Within ωB97M-V//ωB97X-D3(BJ), the gas-phase dissociation TaF2 → TaF + F (remark: not checked against measurements; a ground state's spin is unsure) is found to have a bond dissociation energy at 0 K of 6.38 eV.
Within r²SCAN+rVV10, the reaction Si-H* + InMe3 → Si-InMe2* + CH4 (ligand exchange on a hydrogen-ended surface) on Si(100)-(2×1), with one H on each dimer atom (1.18 nm² cell) is found to have a H-C distance at the transition state (a bond that the reaction forms) of 1.60 Å, a In-Si distance at the transition state (a bond that the reaction forms) of 2.95 Å, a Si-H distance at the transition state (a bond that the reaction breaks) of 1.82 Å, a In-C distance at the transition state (a bond that the reaction breaks) of 2.40 Å and a lower bound on the transition state's imaginary frequency of 1179 cm-1.